Calculated properties

When Cd2Ti (space group P6/mmm, no. 191) is calculated with DFT-PBEsol, the logarithmic average phonon frequency ω_log is 14.4 meV, the defect-free London length λL is 62 nm, the ξ_clean is 935 nm and the λ⟨ω²⟩ is 112 meV².